compound, symmetry, case, functional, remark, result
Sc-Ag-Al compound Sc2Ag5Al, No. 166, -, r²SCAN, -, density of states within about 0.2 eV of the Fermi level 0.567 states/eV per atom
Au-In compound AuIn, No. 65, at 3 GPa, GGA-PBE, -, density of states within about 0.2 eV of the Fermi level 0.266 states/eV per atom; mean Fermi velocity 13.12 10⁵ m/s
ZrV2Nb2N5 (zirconium vanadium niobium nitride), No. 44, -, r²SCAN+SOC, -, density of states within about 0.2 eV of the Fermi level 0.527 states/eV per atom
HfWAlC (hafnium tungsten aluminum carbide), No. 187, at 8 GPa, GGA-PBEsol, -, density of states within about 0.2 eV of the Fermi level 0.532 states/eV per atom
VN (vanadium nitride), No. 186, on the lattice of AlN, GGA-PBEsol, -, density of states within about 0.2 eV of the Fermi level 0.834 states/eV per atom; mean Fermi velocity 3.139 10⁵ m/s; elastic constant C11 267.3 GPa; elastic constant C12 197.5 GPa; elastic constant C13 306.5 GPa; elastic constant C33 199.1 GPa
Sr2RuNbO6 (strontium ruthenium niobium oxide), No. 87, -1.5% biaxial strain in the (001) plane, GGA-PBE, -, "density of states within about 0.2 eV of the Fermi level 0.328 states/eV per atom; spin polarisation near the Fermi level -87.20 %; largest spin moment on one atom 0.766 μB; energy relative to the unstrained cell 5.940 meV/atom; mean in-plane stress, positive in tension -4.711 GPa"
Ag-Pd-Sn compound Ag2PdSn, No. 156, -, SCAN, doubtful, density of states within about 0.2 eV of the Fermi level 0.358 states/eV per atom
Ta-Rh-Co compound TaRhCo2, No. 123, +1.5% biaxial strain in the (100) plane, GGA-PBEsol, -, "density of states within about 0.2 eV of the Fermi level 0.883 states/eV per atom; mean Fermi velocity 2.960 10⁵ m/s; energy relative to the unstrained cell 6.889 meV/atom; mean in-plane stress, positive in tension 5.902 GPa"
Sc2PCl, No. 69, at 9 GPa, rSCAN, -, density of states within about 0.2 eV of the Fermi level 0.568 states/eV per atom
V3Se4, -, sheet, PW91, -, density of states within about 0.2 eV of the Fermi level 1.012 states/eV per atom; spin polarisation near the Fermi level 76.88 %; largest spin moment on one atom 2.090 μB
Hf4CAs4, No. 139, -, GGA-PBEsol, doubtful, density of states within about 0.2 eV of the Fermi level 0.206 states/eV per atom
NbTaB2 (niobium tantalum boride), No. 123, on the lattice of NbTaC2, GGA-PBE, -, density of states within about 0.2 eV of the Fermi level 0.192 states/eV per atom; mean Fermi velocity 5.812 10⁵ m/s; shear modulus (Hill average) 199.9 GPa; Young's modulus (Hill average) 501.1 GPa; elastic constant C11 583.7 GPa; elastic constant C12 299.0 GPa
Ba2InVO6, P4/mmm, -, r²SCAN, -, density of states within about 0.2 eV of the Fermi level 0.079 states/eV per atom
AgCd, Fd-3m, -, GGA-PBEsol, -, density of states within about 0.2 eV of the Fermi level 0.251 states/eV per atom; mean Fermi velocity 14.84 10⁵ m/s
VMoS2Se2, No. 187, -, PBE+D3(BJ), -, density of states within about 0.2 eV of the Fermi level 0.246 states/eV per atom; spin polarisation near the Fermi level -6.26 %; largest spin moment on one atom 0.778 μB
cubic ReO3, No. 221, +1% uniaxial strain along [001], DFT-LDA, doubtful, density of states within about 0.2 eV of the Fermi level 0.207 states/eV per atom
Ti2S2SeTe, No. 156, -, DFT-LDA, -, density of states within about 0.2 eV of the Fermi level 0.390 states/eV per atom
CuPt-ordered In2AsSb, -, +0.5% biaxial strain in the (10-10) plane, GGA-PBEsol, doubtful, density of states within about 0.2 eV of the Fermi level 0.036 states/eV per atom
AlB2-type ZrB2, P6/mmm, -, WC, -, density of states within about 0.2 eV of the Fermi level 0.103 states/eV per atom
ZnB2CSi, No. 31, +2.4% uniaxial strain along [100], DFT-LDA, -, density of states within about 0.2 eV of the Fermi level 0.113 states/eV per atom
ZrSi3C2Ge2, No. 156, -, GGA-PBEsol, -, density of states within about 0.2 eV of the Fermi level 0.309 states/eV per atom
Ti3Co3GeSi2, P-6, -, TPSS, -, density of states within about 0.2 eV of the Fermi level 0.757 states/eV per atom
InLiO (indium lithium oxide), No. 123, at 10 GPa, PW91, -, density of states within about 0.2 eV of the Fermi level 0.137 states/eV per atom
γ-Nb4N3, -, -, GGA-PBEsol, -, density of states within about 0.2 eV of the Fermi level 0.384 states/eV per atom